Al3MnY3Si2 (P-62m) was studied in PET-OMat-S (machine-learned potential) (remark: not the ground state), where its bulk elastic modulus equals 77 GPa. Within PET-MAD-S 1.6 (machine-learned potential), PbGeSi14C4 (P1) is found to have a GH of 70.14 GPa, an isotropic Young's modulus in the Voigt–Reuss–Hill (VRH) scheme of 173.1 GPa, a largest normal-mode wavenumber at the simulation cell's Brillouin-zone center of 728.5 cm-1, a mixing enthalpy with respect to Cm GeSi7C2 and Cm PbSi7C2 of 2.020 meV per atom, an isotropic Poisson ratio (VRH) of 0.234 and a vL (polycrystal) of 7.503 km s⁻¹. Within HSE06, a neutral interstitial F atom (F(i)) in ZnCdLa2As2O2 (P-4m2) (32-atom cell) (remark: doubtful: the cell, or its vacuum, may be too small for this result) is found to have a calculated largest energy gap near the Fermi level of 0.984 eV and a calculated HOMO-LUMO energy gap ΔEHL of 0.000 eV. A (001)-oriented slab of AlIrMo (about 11 Å thick ({10-10} on the underlying hexagonal axes)) was studied in PBEsol, where its lattice parameter a equals 4.575 angstrom, its b-axis lattice constant equals 5.094 angstrom, its average nearest-neighbor distance ⟨dNN⟩ equals 2.446 angstrom and its distance between the outermost atomic planes equals 10.18 angstrom.